Computed values

formula	space group	system	theory	result
CrAsBr	R3m	-	PBEsol	maximum local spin moment 2.322 μ_B; shear modulus (VRH average) 20.62 GPa; modulus of elasticity (Hill average) 52.53 GPa; C11 63.19 GPa
γ-SnF2	P41212	(001) surface, 10.3 Å film	HSE06@PBE	calculated band gap 3.9 eV
orthorhombic BaH2(001) surface	-	11.6 Å thin film	r2SCAN	CBM depth below vacuum 0.8 eV
Si2CGe	P3m1	-	PBEsol	density of states within about 0.4 eV of the Fermi energy 0.242 states/eV per atom